r2SCAN+rVV10 run on Rb2Mn3Se4 (Ibam) (remark: not the ground state) finished: maximum atom-resolved spin moment = 4.494 μB
DFT (PBEsol) run on CrTi3TaC5 (R3m), Mn substituting for Cr, 1 in 4 finished: maximum atom-resolved spin moment = 2.039 μB
r2SCAN+rVV10 run on Li35CoO36 (R-3m) finished: maximum atom-resolved spin moment = 1.914 μB
TM run on triclinic BiNiAsO5 (#2) finished: maximum atom-resolved spin moment = 1.650 μB
optPBE-vdW run on monoclinic Fe2P2O7 (iron(II) pyrophosphate) (#12), (010) face, 4.0 Å thick film finished: maximum atom-resolved spin moment = 3.500 μB
rVV10 run on monoclinic VO3 (#12) finished: maximum atom-resolved spin moment = 0.624 μB
HLE16 run on trigonal PbMnTeO6 (#149), (11-20) face, 7.7 Å thick film (remark: not the ground state) finished: maximum atom-resolved spin moment = 3.394 μB
PBEsol+SOC run on tetragonal UOSe (uranium oxyselenide) (#129) finished: maximum atom-resolved spin moment = 1.551 μB, maximum absolute local orbital moment = 1.961 μB [observed: ordered moment = 2.2 μB (tetragonal, for U, neutron diffraction)]
r2SCAN meta-GGA run on BaMnCO3F2 (P63/m), neutral Ba vacancy, 48-atom cell (remark: doubtful: the cell's symmetry or starting geometry may have kept it from a lower structure) finished: maximum atom-resolved spin moment = 3.976 μB
DFT-LDA run on trigonal MgH6Cu3O6Cl2 (#164) finished: maximum atom-resolved spin moment = 0.000 μB
r2SCAN+D3(BJ)-ATM run on orthorhombic VRb2Cl3F (#71), (100) face, 6.3 Å thick film (remark: not the ground state) finished: maximum atom-resolved spin moment = 2.342 μB
HSE06 hybrid DFT run on trigonal V2Zr4C3N3 (#156) finished: maximum atom-resolved spin moment = 2.005 μB
r2SCAN meta-GGA run on monoclinic NiCoCa4O6 (#12) finished: maximum atom-resolved spin moment = 2.410 μB
r2SCAN meta-GGA run on Be3N2 (beryllium nitride), film, in (10-10) orientation,, about 7 Å thick, with manganese in place of the outermost beryllium finished: maximum atom-resolved spin moment = 3.877 μB
r2SCAN meta-GGA run on rhombohedral TlIO3 (thallous iodate) (#160), neutral I-on-Tl antisite, cell size N_atoms = 45 (remark: doubtful) finished: maximum atom-resolved spin moment = 1.225 μB
DFT (PBEsol) run on RbCdCrCl6 (P312) finished: maximum atom-resolved spin moment = 2.729 μB